LaYTl2Te2S2 [P2/m] by HSE06 (remark: doubtful: it includes the strain energy of another functional's geometry) => ΔE_mix vs. P2/m LaYTl2S4 and P2/m LaYTl2Te4 76.19 meV atom⁻¹